* indium on the hafnium site near the interface of a-HfO2 on a-InGa3Zn2O8, site in the amorphous HfO2 film, 5.7 Å off interface 2, CN = 7 (O): HSE06 (remark: one site in one model; this method missed its lab check) Fermi-contact term A_iso for O-17, atom of highest spin density, q = 0 -59.6 MHz